DFT results

[GGA-PBEsol] Cu3In3SiSe8 (space group P-4), in the Cu3Ga3SiSe8 lattice: lowest optical phonon at the zone centre (negative if imaginary) = 39.86 cm⁻¹
[r2SCAN+SOC] TaW2NbP4 (space group P-6m2): volume = 15.1 Å³/atom
[r²SCAN] Ba2SrS3 (space group Immm): calculated band gap = 2.64 eV
[GGA-PBEsol] Hf3Ge3N8 (space group R-3m): shear modulus (Hill average) = 115.2 GPa, Young's modulus (Hill average) = 292.8 GPa, elastic constant C11 = 379.1 GPa, elastic constant C12 = 123.8 GPa, elastic constant C13 = 124.5 GPa, elastic constant C33 = 411.1 GPa